We ran r2SCAN meta-GGA on Ba₂Cu(BO₃)₂ in C2/m and found that its elastic shear modulus is 28.5 GPa, its modulus of elasticity is 75.7 GPa, its Poisson's ratio (μ) is 0.33, its ρ_calc is 5.04 g/cm³, its bulk modulus −V(∂P/∂V) is 56.9 GPa and its universal anisotropy index (5G_V/GR + KV/KR − 6) is 3.3.
When La₃Ag₃In in C2/m is calculated with r2SCAN meta-GGA, the Fermi-level density of states is 1.00 per eV per atom.
We ran r2SCAN meta-GGA on AcMg₂Au in Cmcm and found that its unscreened Drude plasma frequency ħω_p is 3.84 eV, its smallest eigenvalue of the unscreened plasma frequency tensor is 3.32 eV, its energy of the lowest plasmon mode is 11.02 eV, its localized surface plasmon resonance quality factor −ε1/ε2 at 633 nm is 0.20, its percentage of solar radiation absorbed by an opaque slab is 36 % and its visible light transmission (VLT) through a 10 nm film is 21 %.
When MgZr₂Cu in P4mm is calculated with r2SCAN meta-GGA, the interband imaginary permittivity ε″ at 3 eV is 11 and the interband imaginary permittivity ε″ at 5 eV is 7.4.
When CaAgAu3 in Cmcm is calculated with r2SCAN meta-GGA, the Vzz at the Ca nucleus is 3.23 ×10²¹ V/m², the quadrupole asymmetry parameter for calcium is 0.15, the Ca quadrupolar coupling magnitude is 3.19 MHz, the highest pure quadrupole resonance frequency of calcium is 0.682 MHz, the Vzz at the Ag nucleus is 11.3 ×10²¹ V/m² and the quadrupole asymmetry parameter for silver is 0.41.
We ran r2SCAN meta-GGA on TaNb14Pd in Cmmm and found that its Fermi-level density of states is 1.07 per eV per atom.
We ran r2SCAN+rVV10 on Fr₂LiPS₄ in Fddd and found that its calculated Eg^dir is 3.12 eV, its calculated band gap with SOC is 3.12 eV and its calculated smallest direct gap including spin–orbit coupling (SOC) is 3.12 eV.
When Ti₁₂IrIn₃ in P4/mmm is calculated with r2SCAN meta-GGA, the avg. Bader charge (Ti) is 0.66 e, the avg. Bader charge (Ir) is -2.93 e and the avg. Bader charge (In) is -1.66 e.